Relaxed structures from a DFT study of these cases:
- an N vacancy with added H near the interface of Al2O3 on Al0.25Ga0.75N(0001)
- an N vacancy near the interface of Al2O3 on Al0.25Ga0.75N(0001)

They can include metastable forms and reference structures, such as a clean host or a free molecule. Learned potentials proposed many of the starting structures, and made any amorphous part.

A periodic cell (Al71Ga56H5N74O79), relaxed in r2SCAN:
285
Lattice="11.4785 0 0 -0.4415 11.47 0 -0.3357 -0.4538 23.5157" pbc="T T T"
N 3.499 0.884 0.003
N 5.582 3.177 0.025
N 8.733 2.397 0.143
N 2.534 3.996 0.11
N 10.955 4.793 0.105
N 7.851 5.496 0.059
N 0.804 10.087 0.054
N 0.363 1.677 0.185
N 4.715 6.292 0.197
N 6.927 8.589 0.175
N 3.953 9.327 0.247
N 6.545 0.16 0.301
N 1.742 7.079 0.271
N 10.047 7.843 0.325
N 9.121 10.914 0.324
Al 5.183 1.454 0.713
Ga 2.187 2.176 0.713
Ga 10.487 3.003 0.74
Ga 7.359 3.717 0.675
Ga 4.325 4.464 0.755
Ga 1.227 5.25 0.796
Ga 9.58 5.997 0.805
Ga 6.545 6.759 0.771
Al 3.492 7.571 0.842
Ga 0.363 8.349 0.848
Al 5.672 9.832 0.848
Ga 2.57 10.621 0.752
Ga 10.963 11.336 0.802
Al 8.294 0.717 0.867
Ga 8.672 9.087 0.896
N 8.259 0.675 2.739
N 5.186 1.385 2.651
N 2.166 2.158 2.684
N 10.534 2.961 2.693
N 7.413 3.721 2.665
N 4.321 4.482 2.708
N 1.253 5.294 2.746
N 6.534 6.787 2.721
N 3.408 7.552 2.728
N 5.672 9.879 2.73
N 2.564 10.66 2.708
N 10.966 11.362 2.744
N 9.627 6.007 2.754
N 0.409 8.301 2.787
N 8.738 9.082 2.809
Al 6.522 0.172 3.309
Al 3.457 0.923 3.32
Ga 8.75 2.468 3.332
Ga 5.652 3.191 3.292
Ga 2.558 3.962 3.335
Ga 7.847 5.494 3.343
Ga 4.764 6.27 3.338
Ga 3.88 9.357 3.341
Ga 0.384 1.689 3.351
Ga 10.965 4.738 3.37
Al 1.693 7.032 3.368
Ga 10.086 7.799 3.375
Ga 6.966 8.565 3.389
Ga 0.827 10.108 3.398
Ga 9.18 10.883 3.381
N 6.558 0.154 5.195
N 3.435 0.881 5.229
N 5.669 3.215 5.238
N 0.342 1.707 5.31
N 8.805 2.465 5.284
N 2.558 3.95 5.286
N 10.95 4.695 5.327
N 7.836 5.534 5.293
N 4.816 6.291 5.291
N 1.679 7.014 5.264
N 10.066 7.827 5.324
N 7.016 8.537 5.335
N 3.86 9.373 5.295
N 0.861 10.118 5.348
N 9.199 10.823 5.332
Ga 5.219 1.419 5.837
Ga 8.309 0.67 5.894
Al 10.525 2.947 5.924
Ga 7.438 3.722 5.889
Ga 4.332 4.482 5.875
Ga 9.629 6.014 5.906
Al 6.549 6.784 5.892
Ga 3.447 7.552 5.885
Ga 0.376 8.316 5.938
Al 8.76 9.067 5.909
Ga 5.669 9.852 5.874
Al 2.587 10.635 5.936
Ga -0.064 -0.096 5.958
Ga 2.137 2.159 5.958
Ga 1.246 5.229 5.95
N 5.268 1.442 7.743
N 8.322 0.692 7.849
N 10.513 2.9 7.823
N 7.474 3.696 7.838
N 4.275 4.456 7.815
N 9.644 6.008 7.849
N 6.55 6.776 7.782
N 3.454 7.576 7.83
N 8.782 9.072 7.805
N 5.639 9.845 7.815
N -0.033 -0.071 7.921
N 2.111 2.165 7.937
N 1.279 5.189 7.931
N 0.387 8.312 7.891
N 2.634 10.608 7.853
Al 8.768 2.436 8.436
Ga 5.665 3.218 8.393
Ga 4.772 6.251 8.391
Ga 6.996 8.582 8.414
Al 3.916 9.325 8.373
Ga 6.54 0.168 8.454
Al 0.349 1.692 8.514
Al 2.588 3.903 8.508
Ga 10.923 4.703 8.487
Ga 7.869 5.503 8.452
Ga 1.703 7.024 8.496
Ga 10.092 7.782 8.494
Ga 0.872 10.102 8.543
Ga 9.203 10.863 8.454
Ga 3.564 0.93 8.609
N 8.739 2.456 10.322
N 5.602 3.238 10.328
N 4.769 6.202 10.312
N 4.014 9.226 10.264
N 6.45 0.161 10.419
N 0.178 1.73 10.418
N 2.626 3.866 10.425
N 7.822 5.502 10.407
N 10.072 7.737 10.45
N 6.973 8.637 10.354
N 9.121 10.854 10.411
N 10.864 4.698 10.457
N 1.694 6.999 10.479
N 0.787 10.052 10.502
H 3.276 9.856 10.572
Ga 4.929 1.446 10.759
Ga 7.37 3.681 10.895
Ga 1.238 5.139 10.882
Ga 6.501 6.808 10.925
Ga 11.257 -0.081 11.026
Ga 8.212 0.694 11.043
Al 10.401 2.959 11.029
Al 4.361 4.478 10.967
Ga 3.504 7.485 10.975
Ga 8.765 9.069 10.992
Al 5.67 9.868 10.958
Ga 0.341 8.24 11.135
Ga 2.004 2.044 11.228
Ga 9.542 5.988 11.158
Al 1.663 11.073 11.811
H 8.322 0.672 12.577
O 7.307 3.337 12.736
O 4.741 4.736 12.714
O 1.092 5.059 12.707
O 6.604 7.296 12.694
O 5.385 9.826 12.694
O 4.611 2.022 12.786
O 3.867 7.411 12.785
O 9.122 8.958 12.837
O 0.101 11.001 12.836
O 10.347 3.021 12.861
O 9.023 6.123 13.017
O 1.762 2.587 13.121
O 0.245 7.924 13.082
O 2.64 10.712 13.198
Al 8.145 7.64 13.513
Al 5.649 3.338 13.564
Al 8.728 2.851 13.737
Al 0.423 3.661 13.72
Al 5.326 8.198 13.675
Al 3.978 5.946 13.818
Al 0.833 6.403 13.793
Al 4.294 10.652 13.817
Al 3.244 2.245 13.993
Al 10.549 9.035 14.103
Al 1.584 -0.22 14.412
O 8.632 1.285 14.629
O -0.374 5.361 14.61
O 2.391 6.16 14.669
O 6.991 8.518 14.73
O 5.47 0.422 14.811
O 4.106 3.618 14.836
Al 9.321 5.694 14.805
O 5.114 6.712 14.906
O 4.35 9.254 14.88
O 9.661 7.605 15.024
O 2.963 0.87 15.136
O 6.627 2.919 15.073
O 8.997 3.944 15.054
O 9.449 10.197 15.101
O 0.33 0.798 15.15
O 0.667 9.665 15.163
Al 10.069 0.455 15.335
Al 6.984 1.107 15.431
O 0.759 3.377 15.46
O 7.538 5.855 15.522
Al 7.975 9.535 15.84
Al 6.501 7.212 16.006
Al 7.466 4.139 16.17
Al 4.436 0.8 16.364
Al -0.141 4.755 16.374
Al 2.329 6.371 16.431
O 7.243 11.013 16.398
Al 0.481 1.953 16.601
Al 4.325 3.906 16.585
Al 4.033 9.032 16.56
O 2.498 8.128 16.709
O 10.222 1.3 16.844
O 9.729 5.691 16.838
Al 0.965 9.113 16.813
O 0.707 6.185 16.886
O 6.112 1.339 17.032
Al 9.641 7.472 16.953
O 7.977 8.165 16.976
O 3.81 2.325 17.177
O 5.911 4.456 17.226
O 5.302 7.93 17.216
O 3.242 5.149 17.306
O 10.78 8.798 17.332
O 3.914 10.673 17.274
O -0.259 3.428 17.602
O 8.439 3.72 17.677
Al 7.129 0.296 17.928
O 1.448 1.341 18.02
Al 9.544 2.409 18.009
O 1.555 9.821 18.379
Al 9.058 5.252 18.577
O 8.425 1.118 18.693
Al 3.299 2.271 18.866
O 9.711 7.122 18.881
Al 5.061 7.58 18.944
Al 10.254 9.219 19.013
Al 1.497 -0.065 19.115
Al 5.887 4.557 19.055
O 5.868 10.697 19.068
O 2.098 3.604 19.227
O 3.729 8.729 19.238
O 8.652 10.031 19.192
Al 4.054 10.573 19.2
O -0.655 10.929 19.213
Al 2.909 5.237 19.252
O 4.639 5.921 19.315
Al 0.262 3.349 19.358
O 1.673 6.573 19.36
O 3.386 0.538 19.457
O 10.505 2.073 19.52
O 10.623 4.848 19.528
Al 1.937 8.373 19.535
Al 9.812 0.393 19.569
O 4.807 3.198 19.55
O 7.515 5.138 19.586
Al -0.19 6.578 19.707
Al 7.082 9.613 19.72
O 6.493 8.012 19.796
O 0.114 8.433 19.96
O 1.577 -0.339 21.023
O 6.71 1.986 21.222
O 0.536 3.515 21.225
O 3.028 5.051 21.177
O 3.971 10.529 21.173
O 9.276 0.517 21.297
O 2.047 8.591 21.346
O 3.396 2.206 21.407
Al 5.233 2.855 21.435
O 5.787 4.683 21.431
Al 3.178 0.378 21.548
O 8.922 3.769 21.47
Al 7.583 5.049 21.524
O 10.824 6.296 21.47
O 7.215 9.68 21.489
O 8.018 6.846 21.599
O 4.816 7.563 21.585
O 10.003 9.195 21.601
Al 0.468 9.521 21.629
Al 2.231 3.558 21.747
Al 10.582 4.467 21.705
Al 6.621 7.99 21.748
Al 8.331 2.036 21.765
Al 4.461 5.816 21.847
Al 3.668 8.925 21.904
Al 9.625 7.459 22.018
Al 8.732 10.388 22.026
H 0.021 1.198 22.679
H 6.241 -0.312 22.791
H 1.37 6.647 22.766

A periodic cell (Al71Ga56H5N74O79, charge -1, net moment 1 μB), relaxed in r2SCAN:
285
Lattice="11.4785 0 0 -0.4415 11.47 0 -0.3357 -0.4538 23.5157" pbc="T T T"
N 3.502 0.89 0.006
N 5.59 3.181 0.014
N 7.861 5.498 0.048
N 0.807 10.095 0.046
N 8.739 2.401 0.131
N 2.531 4.001 0.109
N 10.967 4.795 0.117
N 0.368 1.682 0.18
N 4.729 6.296 0.163
N 6.937 8.598 0.168
N 3.958 9.336 0.236
N 6.55 0.165 0.293
N 1.749 7.081 0.258
N 10.06 7.844 0.305
N 9.127 10.925 0.302
Al 5.189 1.457 0.713
Ga 2.191 2.18 0.72
Ga 10.492 3.002 0.748
Ga 7.366 3.721 0.675
Ga 4.331 4.473 0.743
Ga 1.238 5.257 0.812
Ga 9.588 6.004 0.809
Ga 6.55 6.765 0.765
Al 3.503 7.573 0.826
Ga 0.372 8.352 0.843
Al 5.678 9.835 0.843
Ga 2.575 10.623 0.751
Ga 10.967 11.34 0.798
Al 8.3 0.72 0.863
Ga 8.685 9.093 0.885
N 5.196 1.382 2.645
N 8.268 0.672 2.732
N 2.172 2.157 2.682
N 10.539 2.958 2.692
N 7.423 3.718 2.658
N 4.329 4.484 2.694
N 6.54 6.782 2.715
N 3.415 7.544 2.71
N 5.681 9.872 2.719
N 2.57 10.654 2.7
N 10.97 11.359 2.732
N 1.259 5.293 2.753
N 9.633 6.002 2.752
N 0.416 8.292 2.778
N 8.747 9.076 2.796
Al 6.532 0.161 3.31
Al 3.464 0.917 3.318
Ga 8.757 2.463 3.341
Ga 5.659 3.193 3.289
Ga 2.57 3.96 3.342
Ga 4.768 6.27 3.349
Ga 3.889 9.347 3.333
Ga 0.389 1.683 3.355
Ga 10.971 4.733 3.384
Ga 7.852 5.49 3.352
Al 1.705 7.032 3.377
Ga 10.092 7.794 3.383
Ga 6.973 8.562 3.395
Ga 0.829 10.101 3.392
Ga 9.188 10.875 3.383
N 6.575 0.128 5.189
N 3.442 0.869 5.215
N 5.678 3.213 5.226
N 0.347 1.694 5.302
N 8.816 2.455 5.288
N 2.571 3.945 5.284
N 10.958 4.681 5.335
N 7.842 5.518 5.298
N 4.817 6.288 5.3
N 1.693 7.008 5.271
N 10.068 7.81 5.327
N 7.02 8.523 5.337
N 3.866 9.357 5.272
N 0.859 10.099 5.327
N 9.212 10.803 5.324
Ga 5.236 1.406 5.817
Ga 8.328 0.651 5.898
Al 10.539 2.929 5.947
Ga 7.442 3.704 5.909
Ga 4.343 4.473 5.894
Ga 9.634 5.997 5.928
Al 6.555 6.77 5.908
Ga 3.455 7.56 5.928
Ga 0.382 8.303 5.949
Al 8.763 9.054 5.926
Ga 5.658 9.829 5.896
Al 2.589 10.611 5.915
Ga -0.052 -0.11 5.963
Ga 2.143 2.151 5.96
Ga 1.258 5.221 5.965
N 5.306 1.415 7.703
N 8.366 0.668 7.838
N 10.536 2.87 7.847
N 4.291 4.443 7.83
N 6.558 6.75 7.791
N 8.78 9.052 7.817
N 5.611 9.808 7.833
N 2.611 10.567 7.793
N -0.013 -0.093 7.91
N 2.116 2.157 7.915
N 7.477 3.663 7.856
N 1.29 5.176 7.934
N 9.646 5.975 7.867
N 3.46 7.59 7.875
N 0.384 8.283 7.895
Ga 6.584 0.129 8.419
Ga 5.66 3.172 8.417
Ga 4.773 6.25 8.422
Ga 6.986 8.559 8.436
Ga 3.568 0.878 8.55
Al 8.786 2.409 8.456
Al 2.599 3.883 8.524
Ga 10.942 4.677 8.51
Ga 7.866 5.471 8.479
Ga 1.711 7.007 8.528
Ga 10.091 7.757 8.511
Al 3.872 9.357 8.498
Ga 0.873 10.076 8.544
Ga 9.243 10.84 8.491
Al 0.379 1.649 8.56
N 6.594 0.066 10.346
N 8.761 2.427 10.344
N 4.759 6.217 10.335
N 5.561 3.135 10.366
N 2.642 3.861 10.424
N 7.814 5.441 10.433
N 6.953 8.592 10.37
N 3.837 9.418 10.408
N 9.247 10.812 10.43
N 0.225 1.651 10.473
N 10.889 4.655 10.477
N 1.706 6.974 10.499
N 10.081 7.708 10.462
N 0.894 10.029 10.512
Ga 4.951 1.207 10.657
Ga 7.343 3.604 10.914
Ga 1.268 5.114 10.909
Ga 8.309 0.618 11.025
Al 10.444 2.898 11.036
Al 4.356 4.463 10.966
Ga 6.502 6.771 10.958
Ga 3.5 7.562 11.021
Ga 8.756 9.053 10.982
Al 5.622 9.842 10.952
Ga -0.034 -0.192 11.15
Ga 0.371 8.234 11.136
Ga 9.553 5.945 11.161
Al 2.536 10.765 11.223
Ga 2.095 1.917 11.252
H 8.366 0.664 12.568
O 4.741 4.762 12.704
O 1.073 5.084 12.747
O 6.635 7.205 12.739
O 5.412 9.733 12.707
O 7.251 3.318 12.786
O 3.86 7.342 12.832
O 9.062 8.936 12.823
O 10.334 3.02 12.882
O 1.702 2.567 13.04
O 9.068 6.063 13.033
O -0.238 10.744 12.978
O 0.205 7.922 13.079
O 2.606 10.706 13.066
O 4.391 2.263 13.35
Al 8.182 7.6 13.545
H 4.753 1.409 13.664
Al 8.718 2.852 13.714
Al 5.629 3.519 13.656
Al 0.418 3.656 13.693
Al 5.329 8.111 13.681
Al 0.774 6.427 13.824
Al 4.241 10.536 13.753
Al 3.912 5.864 13.937
Al 10.575 9.258 13.902
Al 1.573 -0.225 14.195
Al 2.825 2.61 14.429
O 8.573 1.312 14.641
O 5.425 0.386 14.704
O -0.351 5.229 14.699
O 2.299 6.291 14.73
O 6.975 8.492 14.739
Al 9.299 5.665 14.825
O 3.929 4.126 14.935
O 4.317 9.215 14.881
O 0.322 0.87 14.982
O 5.098 6.699 14.956
O 9.618 7.552 15.014
O 8.929 3.921 15.062
O 9.427 10.208 15.091
Al 10.083 0.47 15.237
O 2.891 0.918 15.177
O 6.476 2.977 15.165
O 0.725 9.759 15.162
Al 6.923 1.096 15.395
O 1.237 3.283 15.355
O 7.517 5.849 15.558
Al 7.956 9.54 15.803
Al 6.488 7.222 16.025
Al 7.429 4.153 16.21
Al 4.367 0.816 16.314
O 7.171 10.998 16.345
Al 0.578 1.925 16.495
Al -0.166 4.894 16.473
Al 2.3 6.461 16.479
Al 4.026 9.052 16.563
Al 4.332 4.094 16.654
O 10.292 1.284 16.768
O 9.709 5.717 16.847
O 2.481 8.193 16.774
Al 0.964 9.214 16.795
Al 9.631 7.52 16.907
O 6.046 1.304 16.989
O 0.683 6.281 16.983
O 7.969 8.204 16.986
O 3.814 2.445 17.085
O 5.291 7.954 17.24
O 5.922 4.546 17.321
O 10.783 8.837 17.312
O 3.896 10.7 17.259
O -0.184 3.42 17.434
O 3.23 5.287 17.408
O 8.457 3.728 17.674
Al 7.101 0.284 17.877
Al 9.557 2.392 17.898
O 1.495 1.367 17.983
O 1.555 9.872 18.395
O 8.432 1.11 18.589
Al 9.054 5.276 18.575
Al 3.278 2.301 18.78
O 9.707 7.156 18.872
Al 5.053 7.61 18.962
Al 10.256 9.242 18.989
Al 1.501 -0.025 19.114
O 5.864 10.714 19.057
O 2.093 3.633 19.192
Al 5.885 4.591 19.15
O 8.657 10.057 19.193
Al 4.044 10.609 19.184
O -0.653 10.965 19.193
Al 0.269 3.373 19.282
Al 2.898 5.277 19.288
O 3.729 8.766 19.256
O 3.394 0.588 19.435
O 10.508 2.106 19.414
O 10.674 4.871 19.394
O 4.638 5.961 19.412
O 1.678 6.609 19.406
Al 9.804 0.418 19.519
O 4.78 3.211 19.539
Al 1.932 8.412 19.525
O 7.544 5.151 19.607
Al -0.185 6.6 19.667
Al 7.085 9.633 19.706
O 6.5 8.03 19.796
O 0.109 8.46 19.949
O 1.573 -0.299 21.019
O 6.721 2.013 21.197
O 0.53 3.519 21.185
O 3.018 5.051 21.189
O 3.967 10.567 21.166
O 9.284 0.548 21.256
O 2.044 8.633 21.34
O 3.397 2.22 21.431
Al 5.224 2.85 21.431
O 5.802 4.683 21.392
O 10.799 6.272 21.424
O 8.952 3.777 21.458
Al 7.606 5.063 21.532
O 7.216 9.709 21.478
Al 3.175 0.403 21.556
O 8.018 6.864 21.599
O 4.822 7.596 21.586
O 10.007 9.209 21.595
Al 0.467 9.547 21.622
Al 10.603 4.46 21.739
Al 6.627 8.015 21.746
Al 8.337 2.052 21.758
Al 2.22 3.559 21.75
Al 4.47 5.837 21.803
Al 3.67 8.956 21.891
Al 9.633 7.465 21.997
Al 8.74 10.414 22.001
H 0.03 1.205 22.674
H 6.247 -0.308 22.784
H 1.377 6.64 22.753

A periodic cell (Al71Ga56H5N74O79, charge -1, net moment 1 μB), relaxed in r2SCAN:
285
Lattice="11.4785 0 0 -0.4415 11.47 0 -0.3357 -0.4538 23.5157" pbc="T T T"
N 3.489 0.882 0.007
N 5.573 3.175 0.023
N 8.718 2.397 0.139
N 2.525 3.998 0.119
N 10.943 4.796 0.109
N 7.837 5.493 0.056
N 0.797 10.084 0.052
N 0.352 1.679 0.184
N 4.708 6.287 0.195
N 6.918 8.587 0.177
N 3.947 9.323 0.247
N 6.535 0.159 0.301
N 1.733 7.076 0.27
N 10.035 7.842 0.324
N 9.111 10.915 0.324
Al 5.174 1.454 0.719
Ga 2.177 2.175 0.72
Ga 10.472 3.003 0.745
Ga 7.345 3.716 0.684
Ga 4.319 4.46 0.764
Ga 1.215 5.251 0.808
Ga 9.564 5.997 0.812
Ga 6.534 6.758 0.781
Al 3.483 7.567 0.844
Ga 2.562 10.617 0.755
Ga 10.954 11.336 0.801
Al 8.282 0.717 0.873
Ga 0.352 8.345 0.851
Ga 8.662 9.087 0.901
Al 5.665 9.831 0.854
N 8.243 0.677 2.743
N 5.174 1.385 2.653
N 2.152 2.16 2.684
N 10.516 2.963 2.692
N 7.398 3.721 2.672
N 4.312 4.483 2.713
N 6.519 6.788 2.729
N 3.395 7.547 2.724
N 5.662 9.881 2.731
N 2.551 10.658 2.705
N 10.949 11.363 2.736
N 1.238 5.295 2.753
N 9.609 6.005 2.759
N 0.393 8.294 2.786
N 8.723 9.081 2.81
Al 6.507 0.173 3.325
Al 3.444 0.923 3.324
Ga 8.735 2.469 3.348
Ga 5.638 3.189 3.312
Ga 2.548 3.964 3.346
Ga 3.87 9.352 3.34
Ga 0.367 1.69 3.353
Ga 10.95 4.738 3.384
Ga 7.829 5.493 3.362
Ga 4.749 6.271 3.358
Al 1.683 7.033 3.38
Ga 10.068 7.797 3.386
Ga 6.951 8.568 3.406
Ga 0.808 10.106 3.391
Ga 9.165 10.883 3.389
N 6.539 0.157 5.21
N 3.416 0.882 5.222
N 0.321 1.71 5.299
N 8.79 2.469 5.297
N 5.651 3.211 5.254
N 2.549 3.957 5.288
N 10.934 4.695 5.336
N 7.814 5.532 5.308
N 4.797 6.297 5.309
N 1.671 7.017 5.273
N 10.039 7.824 5.33
N 6.995 8.541 5.348
N 3.848 9.369 5.279
N 0.831 10.112 5.325
N 9.18 10.821 5.331
Ga 8.297 0.669 5.913
Ga 5.192 1.415 5.87
Al 10.514 2.944 5.946
Ga 7.416 3.718 5.92
Ga 4.319 4.484 5.904
Ga 9.609 6.011 5.927
Al 6.53 6.789 5.917
Ga 3.435 7.569 5.923
Ga 0.356 8.314 5.939
Al 8.738 9.072 5.931
Ga 5.64 9.855 5.904
Al 2.563 10.624 5.909
Ga -0.08 -0.093 5.956
Ga 2.115 2.164 5.962
Ga 1.235 5.23 5.965
N 5.225 1.429 7.777
N 10.508 2.895 7.845
N 4.268 4.463 7.84
N 6.531 6.785 7.802
N 8.754 9.081 7.823
N 5.599 9.856 7.838
N 2.582 10.572 7.778
N -0.046 -0.066 7.901
N 8.323 0.696 7.857
N 2.079 2.186 7.911
N 7.446 3.688 7.866
N 1.268 5.192 7.936
N 9.619 5.998 7.865
N 3.444 7.603 7.872
N 0.355 8.297 7.882
Ga 5.631 3.193 8.445
Ga 4.754 6.264 8.428
Ga 6.958 8.602 8.445
Ga 6.54 0.176 8.474
Al 8.762 2.438 8.459
Al 2.578 3.898 8.526
Ga 10.915 4.702 8.506
Ga 7.839 5.503 8.477
Ga 1.686 7.026 8.505
Ga 10.063 7.782 8.502
Al 3.865 9.379 8.461
Ga 0.838 10.095 8.514
Ga 9.214 10.873 8.494
Ga 3.489 0.884 8.617
Al 0.35 1.675 8.551
N 8.76 2.474 10.341
N 6.576 0.158 10.409
N 5.569 3.193 10.38
N 2.634 3.86 10.432
N 7.791 5.509 10.429
N 4.74 6.242 10.354
N 6.922 8.668 10.382
N 3.851 9.449 10.353
N 9.238 10.855 10.436
N 0.202 1.68 10.472
N 10.869 4.698 10.473
N 1.694 6.997 10.477
N 10.061 7.752 10.453
N 0.879 10.058 10.477
Ga 5.011 1.322 10.924
Ga 7.358 3.667 10.913
Ga 1.256 5.13 10.888
Ga 3.488 7.618 10.934
Ga 8.319 0.674 11.049
Al 10.433 2.942 11.043
Al 4.343 4.484 10.996
Ga 6.48 6.84 10.961
Ga 8.737 9.099 10.977
Al 5.591 9.932 10.989
Al 2.576 10.839 11.033
Ga 0.357 8.263 11.096
Ga -0.037 -0.176 11.154
Ga 2.033 1.894 11.24
Ga 9.531 5.996 11.156
H 8.392 0.727 12.587
O 1.102 5.067 12.72
O 6.554 7.357 12.733
O 7.333 3.4 12.771
O 4.721 4.794 12.761
O 3.812 7.559 12.782
O 9.041 8.978 12.818
O 5.342 9.962 12.752
O 4.739 2.058 12.855
O 10.38 3.039 12.88
O 2.553 10.297 12.922
O 8.984 6.139 13.006
O 0.24 7.942 13.043
H 2.544 9.324 13.033
O -0.267 10.758 13.012
O 1.782 2.564 13.13
Al 8.12 7.668 13.534
Al 5.681 3.4 13.619
Al 8.763 2.889 13.743
Al 0.465 3.659 13.705
Al 5.304 8.352 13.691
Al 3.967 6.081 13.78
Al 0.812 6.432 13.775
Al 3.302 2.207 13.914
Al 10.537 9.211 13.921
Al 4.171 10.842 13.858
Al 1.062 11.167 14.222
O -0.38 5.417 14.622
O 3.141 0.561 14.701
O 8.705 1.328 14.65
O 2.383 6.208 14.654
Al 9.312 5.739 14.778
O 6.953 8.592 14.758
O 5.585 0.44 14.89
O 4.121 3.542 14.851
O 5.068 6.826 14.915
O 4.24 9.37 14.875
O 9.579 7.629 14.995
O 6.674 2.942 15.112
O 9.016 3.991 15.065
O 0.743 9.651 15.142
O 9.469 10.22 15.121
O 0.446 0.808 15.152
Al 10.159 0.472 15.296
Al 7.085 1.148 15.473
O 0.756 3.401 15.456
O 7.502 5.881 15.536
Al 7.997 9.569 15.843
Al 6.486 7.263 15.999
Al 7.49 4.169 16.19
Al 4.619 0.769 16.416
Al -0.16 4.775 16.362
Al 2.337 6.354 16.423
O 7.295 11.047 16.439
Al 0.512 1.975 16.598
Al 4.339 3.866 16.574
Al 4.02 9.046 16.553
O 2.511 8.108 16.741
O 10.28 1.306 16.826
Al 0.979 9.115 16.787
O 9.721 5.725 16.852
O 0.726 6.16 16.916
Al 9.626 7.505 16.906
O 7.971 8.204 16.991
O 6.199 1.384 17.103
O 3.8 2.238 17.097
O 5.911 4.435 17.233
O 5.301 7.968 17.224
O 3.251 5.111 17.287
O 10.795 8.794 17.313
O 3.962 10.68 17.309
O -0.246 3.442 17.602
O 8.471 3.726 17.684
Al 7.195 0.3 17.973
O 1.504 1.348 18.015
Al 9.594 2.417 18
O 1.571 9.819 18.363
Al 9.057 5.277 18.576
O 8.485 1.141 18.712
Al 3.234 2.232 18.791
O 9.712 7.157 18.896
Al 5.06 7.587 18.942
Al 10.26 9.204 18.993
Al 1.516 -0.079 19.109
Al 5.871 4.55 19.053
O 5.902 10.709 19.099
O 2.09 3.602 19.203
Al 2.916 5.224 19.241
O 8.67 10.04 19.204
Al 4.086 10.579 19.232
O -0.636 10.924 19.189
O 4.634 5.927 19.299
O 3.742 8.742 19.265
Al 0.265 3.387 19.363
O 1.684 6.571 19.37
O 3.394 0.531 19.468
O 10.563 2.071 19.519
O 4.761 3.192 19.508
O 10.617 4.867 19.525
Al 1.947 8.374 19.527
Al 9.854 0.401 19.583
O 7.506 5.14 19.579
Al -0.186 6.592 19.703
Al 7.105 9.594 19.719
O 6.494 8.003 19.799
O 0.127 8.443 19.956
O 1.579 -0.342 21.02
O 6.702 1.995 21.201
O 0.541 3.549 21.226
O 3.034 5.039 21.17
O 3.981 10.535 21.191
O 9.287 0.523 21.302
O 2.05 8.593 21.345
O 3.39 2.206 21.425
Al 5.211 2.847 21.414
O 5.776 4.672 21.406
O 8.92 3.769 21.465
Al 7.575 5.044 21.517
O 10.825 6.305 21.471
O 7.225 9.669 21.49
Al 3.174 0.38 21.556
O 8.014 6.839 21.6
O 4.816 7.556 21.587
O 10.007 9.195 21.603
Al 0.47 9.515 21.627
Al 10.578 4.479 21.715
Al 8.32 2.037 21.763
Al 2.232 3.56 21.761
Al 4.457 5.811 21.848
Al 6.618 7.985 21.755
Al 3.669 8.922 21.905
Al 9.619 7.461 22.017
Al 8.735 10.389 22.027
H 0.009 1.202 22.678
H 6.228 -0.314 22.791
H 1.358 6.641 22.765
